Q: What does PBEsol give for intermetallic TiAg (P4/nmm)?
A: The density is 7.895 g/cm³, the mean distance to the nearest neighbour is 2.750 Å, the lattice constant a is 3.227 Å, the lattice constant c is 6.291 Å and the mean distance from the Ag site to its 9 nearest neighbours is 2.814 Å.
Experiment gives TiAg (P4/nmm) a = 4.11 Å (tP4).